Calculated properties

HSEsol predicts that Ba2In5Ga3 (C222) has a density of states within about 0.4 eV of the Fermi level of 0.225 states/eV per atom. r²SCAN predicts that the point defect Te(As) (site 4 of 5) in Ga5AlPAs5 (Cm) (1 in 20) has a lattice constant a of 17.43 Å, a lattice constant b of 4.001 Å, a lattice constant c of 8.018 Å, a mean distance from the doped site to its 4 nearest neighbours of 2.681 Å and a change in volume per atom of 1.497 %.